DFT results

r2SCAN+rVV10 gives RbSbS₂ (No. 2) a density-of-states mass of conduction electrons of 2.7 mₑ, a Nc at 300 K of 1.1e+20 cm^-3, an energy separation to the next conduction band of 0.04 eV, a hole effective mass of 4.9 mₑ, a hole DOS effective mass of 5.4 mₑ and a NV (300 K) of 3.1e+20 cm^-3. r2SCAN meta-GGA predicts that the potassium scandium uranium sulfide K₂ScUS₄ (No. 10) has a calculated electronic band gap of 0.0 eV. r2SCAN meta-GGA gives NbPd₄Au intermetallic (No. 12) an interband part of Im ε(ω) at a photon energy of 0.5 eV of 82, an interband part of Im ε(ω) at a photon energy of 0.75 eV of 47, an interband part of Im ε(ω) at a photon energy of 1 eV of 43, an interband part of Im ε(ω) at a photon energy of 1.25 eV of 43, an interband part of Im ε(ω) at a photon energy of 1.5 eV of 38 and an interband part of Im ε(ω) at a photon energy of 2 eV of 28. r2SCAN shifted to the HSE06 gap gives Sc2Zr2O7 (C2/m) a direct optical absorption onset E_onset at 1 μm⁻¹ of 6.10 eV, a calculated energy difference ΔE (absorption onset minus band gap) of 0.15 eV, a direct optical absorption onset E_onset at 10 μm⁻¹ of 6.30 eV, a direct-transition absorption coefficient α(589 nm) of 0.00 per μm and an ideal solar conversion efficiency of a 0.5 micron thick PV cell without phonon-assisted absorption of 0.0 %. r2SCAN meta-GGA predicts that the calcium gold nitride Ca₃AuN (No. 221) has a DOS at the Fermi level (SOC included) of 0.38 per eV per atom. r2SCAN meta-GGA predicts that TiRhPdSn intermetallic (No. 119) has a 450 nm reflectance of 51 %, a 550 nm reflectance of 50 %, a 633 nm reflectance of 49 % and a 650 nm reflectance of 49 %. r2SCAN shifted to the HSE06 gap predicts that SrCd(SeO₃)₂ (No. 14) has a long-wavelength refractive index of 1.79, an ion-clamped dielectric constant of 3.20, a refractive index at a wavelength of 589 nm of 1.82, a Δn (long-wavelength limit) of 0.018, an optical anisotropy Δn (589 nm) of 0.021 and an Abbe number Vd of 39. r2SCAN meta-GGA predicts that Mg₂IrPt intermetallic (No. 123) has a plasma frequency ωp of 6.42 eV, a r.m.s. Fermi speed of 9.21 ×10⁵ m/s, a λ × ρ0 of 11.6 ×10⁻¹⁶ Ω m², a lowest free-carrier plasma energy of 5.37 eV, a maximum plasma energy ħω_p of 6.89 eV and a figure of merit ρλ along the optimal transport axis of 10.4 ×10⁻¹⁶ Ω m². r2SCAN meta-GGA predicts that FeRh5 (C2/m) has a volume of 14 Å³/atom. r2SCAN meta-GGA predicts that LaSc2Rh (P4/mmm) has a principal component of the electric field gradient at the lanthanum site of -16.2 ×10²¹ V/m², a La quadrupolar asymmetry parameter ηQ of 0.00, a size of the La NMR quadrupolar coupling CQ of 80.6 MHz, a highest zero-field quadrupole resonance frequency of the La nuclei of 17.3 MHz, a principal component of the electric field gradient at the scandium site of 0.28 ×10²¹ V/m² and a Sc quadrupolar asymmetry parameter ηQ of 0.00. r2SCAN meta-GGA predicts that the magnesium ruthenium germanide MgRu₂Ge (No. 63) has a maximum ρλ over the transport axes of 29.4 ×10⁻¹⁶ Ω m². r2SCAN+rVV10 gives AgPu2S4 (Fd-3m) a formation energy from the elements of -1.5 eV per atom. r2SCAN meta-GGA predicts that YAl3Ge3 (R-3) has a principal component of the electric field gradient at the germanium site of 4.60 ×10²¹ V/m², a Ge quadrupolar asymmetry parameter ηQ of 0.79, a size of the Ge NMR quadrupolar coupling CQ of 21.8 MHz and a highest zero-field quadrupole resonance frequency of the Ge nuclei of 3.44 MHz. r2SCAN meta-GGA gives Mn2Ru3Ga (Cmmm) a volume of 13 Å³/atom. r2SCAN meta-GGA gives the strontium palladium platinum germanide SrPdPtGe₂ (No. 119) a reflectance trough wavelength of 490 nm and a reflectivity at the dip wavelength of 33 %. r2SCAN meta-GGA gives SrTmSi₄N₇ (No. 186) a formation energy from the elements of -1.5 eV per atom.